the reaction BBr2* → BBr* + Br* on Mo(111) | rev-vdW-DF2 (remark: this method missed its lab check; no saddle was found on the path; a reactant or product has no intact minimum; further bonds break past the saddle) | proposed-path barrier height above the adsorbed initial state: 0.00 eV
reaction AlH3(N(CH3)3)* → AlH3* + N(CH3)3* on Al-terminated RuAl(100) precovered with 5.6 Cl per nm², 1.07 nm² cell | rev-vdW-DF2 (remark: this method missed its lab check on clean surfaces' barriers; the search may have missed a lower arrangement of the layer; no saddle, and the path may rise further) | proposed-path barrier height above the adsorbed initial state: 1.33 eV | barrier along the proposed path, relative to the gas-phase reactant: -1.84 eV